[PBEsol] Au₂BaTe₂ (I4/mmm): lowest zone-center optical phonon frequency (negative if imaginary) = 22.68 cm-1
[r²SCAN] SnGe3Se2Te2 (Cm): lowest zone-center optical phonon frequency (negative if imaginary) = 54.44 cm-1
[PBEsol] InIr₃V₂ (P4/mmm): lowest zone-center optical phonon frequency (negative if imaginary) = 63.15 cm-1
[r²SCAN] ordered NbAs₀.₁₂₅P₀.₈₇₅ (Cmm2): lowest zone-center optical phonon frequency (negative if imaginary) = 92.31 cm-1